Computed values

dissociative attachment process e + IrF2Cl2 → F + IrFCl2⁻ in the gas phase / B2GP-PLYP-D3(BJ)//ωB97X-D3(BJ) (remark: not checked against measurements) / E_th (thermochemical, 0 K): 0.04 eV
Cl-covered Ru(0001) (6.0 Cl atoms per nm² on the terrace), etch step *RuOCl + *Cl → RuOCl2(g) (the Ru is an adatom, and takes Cl from the terrace), 1.01 nm² surface cell / r²SCAN+rVV10 (remark: the open-shell product is less sure) / ZPVE correction to the reaction energy to the isolated products: -0.03 eV
NiCp2 adsorbed on Ni-terminated δ-Ni2Si(100) (axes b < a < c) / detailed balance with unit sticking on rev-vdW-DF2 (remark: this method missed its lab check on binding energies) / log10 of the rate constant for desorption in s⁻¹ at 200 °C: 0.0 / log10 of the rate constant for desorption in s⁻¹ at 300 °C: 3.1 / log10 of the rate constant for desorption in s⁻¹ at 400 °C: 5.3
dissociation of Si(CH3)2(OC(CH3)(CHC(CH3)(O)))* into acac* and Si(CH3)2* on the Ir(111) surface, acac: acetylacetonate / harmonic transition-state theory on optB88-vdW//rev-vdW-DF2 (remark: the same calculation in rev-vdW-DF2 missed its lab check on barriers) / log10(k_f/s⁻¹) at 200 °C: 4.8 / log10(k_f/s⁻¹) at 300 °C: 6.2 / log10(k_f/s⁻¹) at 400 °C: 7.2 / log10 k_b (s⁻¹ per site, unit coverages) at 300 °C: 8.2
SiGe:Ga (F-43m, N_Ga = 8.7×10²⁰ cm⁻³, 3.7% of Ge sites), ordered-alloy model without spin-orbit coupling, periodic arrangement of neutral dopant atoms, undoped bulk r2SCAN cell dimensions / LAK on r²SCAN geometries (remark: not checked against measurements) / L-valley offset from the conduction band edge in the undoped material: 0.451 eV / change with doping in the height of the L valley above the conduction band edge: 0.005 eV
low-density amorphous structure of InGaZnO4 at 4.75 grams per cubic centimetre, O atom (bonded to 1 In, 1 Ga and 1 Zn; 3.37 Å from the defect) at interstitial H (charge -1; as H on metal; nearest metals In at 1.8 Å, Ga at 2.7 Å, Zn at 2.8 Å, Ga at 3.1 Å and In at 3.3 Å) / HSE06 on r²SCAN geometries (remark: such values missed their lab check; a learned potential made the glass; usually not the lowest form at this charge) / C_Q (e²qQ/h) of ¹⁷O: 4.90 MHz
cleavage of iodine from surface-bound Al(C2H5)I, with Al(C2H5) and I both staying adsorbed, on Al3Ta(110) terminated by aluminum / RPBE//rev-vdW-DF2 (remark: the saddle has no imaginary mode on a rigid slab) / activation barrier relative to the adsorbed reactant: 0.22 eV
bare Mo(110), C atom (in C5H15N2Si; bonded to 3 H and N; C-N 1.45 Å; one of 2 alike) of reacted SiMe2(NMe2)2 (split into C5H15N2Si (on Mo) and CH3 (on Mo)), coverage 0.89 per nm² / PBEsol ΔSCF on r²SCAN+rVV10 geometries (remark: its lab check passed, but had no case like this; other products may be lower) / binding energy E_b of the carbon 1s level with respect to the Fermi energy after calibration to one experimental line: 285.41 eV